{"compound": "(111) L12-ordered Pt3Cr surface", "system": "4.5 Å thick film", "method": "DFT-PBEsol", "remark": "doubtful", "magnetic moment [μB per atom]": 0.62}
{"compound": "ordered YMo0.5W0.5As3", "space_group": "Pm, monoclinic", "method": "DFT-PBEsol", "energy of mixing from YWAs3 and YMoAs3 in the P21/m structure [meV/atom]": 0.408}
{"compound": "TaWS4", "space_group": "R3m", "system": "As substituting for S (site 4 of 4), 1 in 16", "method": "PET-MAD-S 1.6 (machine-learned potential)", "remark": "doubtful: it includes the strain energy of another functional's geometry", "substitution energy [eV]": 2.29}
{"compound": "NbSr2N3", "space_group": "C2/c, monoclinic", "system": "iridium atom occupying a niobium lattice site, sublattice concentration 1/4", "method": "DFT-HSE06", "remark": "doubtful", "substitution energy [eV]": 5.82}